Simulation summary

r2SCAN+rVV10 run on orthorhombic Br3ClCuRb2 (space group Amm2) (remark: not the ground state) finished: highest spin magnetic moment among all atomic sites = 0.498 Bohr magnetons